Within r2SCAN+rVV10, tetragonal barium hafnium aluminum carbide Ba$_3$Hf$_3$Al$_2$C$_2$ (No. 115) (remark: doubtful: it includes the strain energy of another functional's geometry) is found to have a heat of formation of 0.21 eV atom⁻¹. Within SCAN, trigonal MoO$_2$ (molybdenum dioxide) (No. 164) (remark: doubtful: it includes the strain energy of another functional's geometry) is found to have a heat of formation of -1.71 eV atom⁻¹. Measurements on MoO2 (P21/c) find a formation enthalpy of -139.5 kcal/mol, or -2.016 eV/atom (298 K). wurtzite tin carbide was studied in GGA-PBE, where its heat of formation equals 0.74 eV atom⁻¹. Within PET-OMAD-S (machine-learned potential), Ti2SiGe (Immm) is found to have a heat of formation of -0.57 eV atom⁻¹. orthorhombic RuAg$_3$ intermetallic (No. 65) was studied in GGA-PBEsol, where its heat of formation equals 0.37 eV atom⁻¹. orthorhombic cobalt palladium boride Co$_3$PdB$_2$ (No. 42) was studied in PET-OMat-S (machine-learned potential), where its heat of formation equals -0.11 eV atom⁻¹. Within r²SCAN, zirconium tin carbide MAX phase is found to have a heat of formation of -0.92 eV atom⁻¹. Within GGA-PBEsol, ZrSi5Ge6 (Cm) is found to have a heat of formation of 0.08 eV atom⁻¹. hexagonal lanthanum nickel silicide La$_2$NiSi$_3$ (No. 187) was studied in GGA-PBEsol, where its heat of formation equals -0.75 eV atom⁻¹. monoclinic Pb$_4$S$_2$SeTe (No. 6) was studied in r2SCAN+rVV10, where its heat of formation equals -0.60 eV atom⁻¹. Within r²SCAN, tetragonal lead hafnium zirconium oxide Pb$_2$HfZrO$_6$ (No. 123) is found to have a heat of formation of -2.69 eV atom⁻¹. Within GGA-PBEsol, monoclinic Pt$_4$GeSi$_3$ (No. 8) is found to have a heat of formation of -0.66 eV atom⁻¹. rhombohedral tin lanthanum titanium oxide SnLa$_2$TiO$_6$ (No. 148) was studied in r2SCAN+rVV10 (remark: doubtful: it includes the strain energy of another functional's geometry), where its heat of formation equals -3.12 eV atom⁻¹. Within MACE-MPA-0 (machine-learned potential), hexagonal gold manganese phosphide AuMnP (No. 189) is found to have a heat of formation of 0.06 eV atom⁻¹. orthorhombic hafnium nickel germanide HfNiGe$_2$ (No. 31) was studied in GGA-PBEsol, where its heat of formation equals -0.43 eV atom⁻¹. Within LDA, orthorhombic CoCuBC (No. 38) is found to have a heat of formation of 0.31 eV atom⁻¹. rhombohedral titanium tantalum carbide TiTaC$_2$ (No. 166) was studied in GGA-PBEsol, where its heat of formation equals -0.85 eV atom⁻¹. Pb2NbSnO6 (P4/mmm) was studied in GGA-PBEsol, where its heat of formation equals -1.73 eV atom⁻¹. B2NP (P3m1) was studied in rev-vdW-DF2, where its heat of formation equals 0.04 eV atom⁻¹. FePtSe2 (P-3m1) was studied in MACE-MPA-0 (machine-learned potential), where its heat of formation equals -0.05 eV atom⁻¹. monoclinic Cd$_{10}$SSe$_8$Te (No. 8) was studied in GGA-PBEsol, where its heat of formation equals -0.54 eV atom⁻¹. Within GGA-PBEsol, orthorhombic Fe$_2$CuAl intermetallic (No. 47) is found to have a heat of formation of -0.08 eV atom⁻¹. Within GGA-PBE, PbMg3S4 (R3m) is found to have a heat of formation of -1.12 eV atom⁻¹. Within GGA-PBE, anatase TiO2 (I41/amd) (remark: doubtful: it includes the strain energy of another functional's geometry) is found to have a heat of formation of -3.02 eV atom⁻¹. Measurements on it find a formation enthalpy of -938.92 kJ/mol (anatase, 298 K). SnAsBr (P3m1) was studied in TPSS (remark: doubtful: it includes the strain energy of another functional's geometry), where its heat of formation equals -0.23 eV atom⁻¹. monoclinic gallium aluminum antimonide GaAl$_2$Sb$_3$ (No. 8) was studied in LDA (remark: doubtful: it includes the strain energy of another functional's geometry), where its heat of formation equals -0.15 eV atom⁻¹. Within PET-MAD-S 1.6 (machine-learned potential), orthorhombic copper tin silicide Cu$_6$SnSi (No. 25) is found to have a heat of formation of 0.00 eV atom⁻¹. orthorhombic magnesium mercury telluride Mg$_2$Hg$_3$Te$_5$ (No. 44) was studied in GGA-PBEsol, where its heat of formation equals -0.42 eV atom⁻¹. hexagonal BiPd intermetallic (No. 194) was studied in revPBE (remark: doubtful: it includes the strain energy of another functional's geometry), where its heat of formation equals -0.29 eV atom⁻¹. Within AM05, orthorhombic zirconium tantalum silicide ZrTaSi$_2$ (No. 47) (remark: doubtful: it includes the strain energy of another functional's geometry) is found to have a heat of formation of -0.47 eV atom⁻¹. TiZr2NbSi8 (Pmm2) was studied in revTPSS (remark: doubtful: it includes the strain energy of another functional's geometry), where its heat of formation equals -0.69 eV atom⁻¹. tetragonal Fe$_5$Co$_3$Pt$_2$ intermetallic (No. 123) was studied in r²SCAN (remark: doubtful: it includes the strain energy of another functional's geometry), where its heat of formation equals -0.23 eV atom⁻¹.